First-principles data

crystal  symmetry  system  functional  result
Pb2CdO2Cl2  C2/m  -  LDA  formation energy per atom -1.41 eV per atom
GaAlSe3  R3c  -  PET-OMAD-S (machine-learned potential)  bulk modulus 76 GPa
BaSnS3  R-3c  -  MACE-MPA-0 (machine-learned potential)  lowest optical-branch frequency at the BZ center (negative for an imaginary mode) 26.38 cm^-1
Cs2TlCl3  Immm  (001) biaxial strain, ε = +1.5%  SCAN0  calculated band gap 5.93 eV
Bi2In2S5O  P1  (010) biaxial strain, ε = -1.5%  HSE06  calculated minimum direct band gap 2.462 eV
AgCd2BO4  I-42m  -  r2SCAN  volume per atom 12.5 Å^3/atom
Heusler HfPd2Sn  -  with the lattice vectors of TiPd2Sn  PBEsol  density of states within about 0.2 eV of the Fermi energy 0.380 states/eV per atom; mean Fermi speed 5.561 10⁵ m/s
RbKLiBi  P21/m  -  SCAN  volume per atom 39.1 Å^3/atom